DFT results

Q: What does HSE06 hybrid DFT give for B on Si's site next to interstitial O in β-Si3N4 (P63/m) (remark: B_Si–O_i(0) can rearrange into a lower defect; B_Si–O_i can rearrange into a lower defect)?
A: The E_bind (isolated defects minus complex) for B(Si)^{×} + O(i)^{×} → (B(Si)–O(i))^{×} is 1.13 eV.

Task: estimate the HSE06 hybrid DFT result for the (102) surface of AgCuIn2S4 (I-4) (ending in AgCuIn2S3 over S, from the bulk band edges).
Answer: ionization potential (IP) 6.1 eV

Task: estimate the HSE06 hybrid DFT result for the La(Ba) defect in tetragonal BaHfN2 (P4/nmm).
Answer: E(+/0) - E_VBM 2.29 eV and E_CBM - E(+/0) 0.00 eV

Task: estimate the r²SCAN with HSE06 band edges result for the Cl(Se) defect in cubic RhSbSe (P2_13) (remark: further charges may be stable).
Answer: E(+/0) - E_VBM 1.14 eV and E_CBM - E(+/0) 0.05 eV

Task: estimate the r2SCAN meta-GGA result for the (11-20) surface plane of hexagonal NaMo3Se3 (P6_3/m) (terminated by Se (out of MoSe), with Se, Mo (out of MoSe) and Mo beneath).
Answer: specific surface energy 0.2 J m⁻²

Q: What does r2SCAN meta-GGA give for the (001) surface of LaPtSn3 (Cmmm) (ending in half a plane of LaSn over PtSn2)?
A: The specific surface energy is 1.0 J m⁻².

Q: What does r²SCAN+rVV10 give for the (001) surface plane of tetragonal ordered CuGa0.5Al0.5Te2 (I-4) (terminated by Cu (out of CuGa), with 2 Te beneath)?
A: The electron work function is 5.6 eV.

Task: estimate the PBE0 result for Ca(Zr)-Si(Zr) in monoclinic zirconium dioxide.
Answer: E_bind (isolated defects minus complex) for Ca(Zr)′′ + Si(Zr)^{×} → (Ca(Zr)–Si(Zr))′′ 0.60 eV

Q: What does HSE06 hybrid DFT give for the (011) surface of NiSb2F12 (P-1) (ending in F over F and F, from the bulk band edges)?
A: The ionization potential (IP) is 11.5 eV.

Task: estimate the r²SCAN+U result for the (001) surface plane of trirutile cobalt tantalate (terminated by a half layer of CoO2, with TaO2 beneath, from the bulk band edges).
Answer: E_vac − E_CBM 3.6 eV

Q: What does r²SCAN with HSE06 band edges give for the V(O) defect in β-lithium orthotantalate (C2/c) (site 8f at 0.2 0.12 0.37) (remark: further charges may be stable)?
A: The E(−/2−) - E_VBM is 5.59 eV and the E_CBM - E(−/2−) is 0.62 eV.

Q: What does HSE06 hybrid DFT give for the Li(Cd) defect in tetragonal ordered Mg0.5Hg0.25Cd0.25S (I-42m)?
A: The E(+/−) - E_VBM is 0.82 eV and the E_CBM - E(+/−) is 1.76 eV.

Task: estimate the r²SCAN with HSE06 band edges result for Br on S's site in IrPS (P213) (in the growth that favours it most) (remark: further charges may be stable).
Answer: formation energy (charge +1, Fermi level at VBM) 0.67 eV and formation energy (charge 0, Fermi level at VBM) 2.93 eV

Q: What does r2SCAN meta-GGA give for an excess electron self-trapped as a small polaron in monoclinic La2YRhO6 (P2_1/c)?
A: The E_ST is 0.75 eV, the E_c − E_t is 1.81 eV, the energy cost of the lattice distortion is 1.06 eV and the activation energy for hopping is 0.43 eV.

Measurements on SiO2 (phase not stated) find a mean surface energy of 0.287 J/m².
Task: estimate the r2SCAN meta-GGA result for the (101) surface plane of alpha-cristobalite silicon dioxide (O-terminated, with SiO beneath).
Answer: average surface energy of the two slab faces 1.19 J m⁻², unoccupied surface-state position below the conduction band edge 1.35 eV and average of the principal surface stresses (mean of both faces, tension positive) 0.3 N/m

Q: What does r²SCAN+rVV10 with HSE06 band edges give for the V(O) defect in monoclinic zirconium molybdate (ZrMo2O8) (C2/m) (site 4i at 0.16 0 0.28) (remark: further charges may be stable)?
A: The emission FWHM at 300 K for hole capture in charge state +1 is 0.77 eV.

Task: estimate the r2SCAN meta-GGA result for the (331) surface of Cs2PtH6 (Fm-3m) (ending in 2 H over Cs, from the bulk band edges).
Answer: ionization potential (IP) 5.5 eV

Task: estimate the r²SCAN with HSE06 band edges result for the Ho(Ga) defect in orthorhombic ordered Ga0.25Al0.75N (Pmn2_1).
Answer: luminescence band width at 300 K for capture of an electron by the defect with charge +1 0.52 eV

Q: What does r2SCAN meta-GGA give for the (101) surface plane of D023 titanium trialuminide (terminated by a half layer of Al, with Al, Al, Al and Ti beneath and, on the other side, terminated by a half layer of Al, with Al and Ti beneath)?
A: The average surface energy of the two slab faces is 1.89 J m⁻² and the average of the principal surface stresses (mean of both faces, tension positive) is 2.1 N/m.

Task: estimate the r²SCAN with HSE06 band edges result for the Si(Al) defect in monoclinic aluminium selenide (Al2Se3) (Cc) (site 4a at 0.16 0.4 0.49).
Answer: E(+/−) - E_VBM 1.69 eV and E_CBM - E(+/−) 1.21 eV

Task: estimate the r²SCAN with HSE06 band edges result for the C(N) defect in orthorhombic Zn2TaN3 (Cmc2_1) (site 4a at 0 0.35 0.86, in equilibrium with the phases into which the crystal would decompose).
Answer: formation energy (charge -1, Fermi level at VBM) 4.18 eV

Task: estimate the DD-RSH-CAM result for the Ga(i) defect in zincblende gallium(III) arsenide (F-43m) (remark: further charges may be stable).
Answer: zero-phonon energy for electron capture at a centre of charge +2 1.29 eV, lattice relaxation energy for electron capture by the +2 charge state 0.31 eV, vertical emission energy for radiative electron capture by the +2 state 0.98 eV and luminescence band width at 300 K for capture of an electron by the defect with charge +2 0.30 eV

Q: What does r²SCAN with HSE06 band edges give for the As(Se) defect in rocksalt magnesium selenide (Fm-3m) (remark: further charges may be stable)?
A: The zero-phonon energy for electron capture at a centre of charge 0 is 1.71 eV, the lattice relaxation energy for electron capture by the 0 charge state is 0.53 eV, the mean phonon energy ħω for electron capture at q = 0 is 34 meV, the lower bound on the HR factor for electron capture at charge 0 is 15.8, the classical ΔE_b for nonradiative electron capture at charge 0 is 0.64 eV and the vertical emission energy for radiative electron capture by the 0 state is 1.17 eV.

Q: What does HSE06 on a learned potential's paths give for In vacancy hopping in rhombohedral In6IrO12 (R-3) (ion charge: 3, path: the easiest)?
A: The migration barrier is 1.78 eV.